DFT results

With TASK, we obtain for Li2MoSe4 [Fd-3m, #227] an electron effective mass of 0.54 electron masses.
With HSE06, we obtain for CuCo5 [Cmmm] (+1.5% biaxial strain in the (100) plane) a computed band gap of 0.00 eV.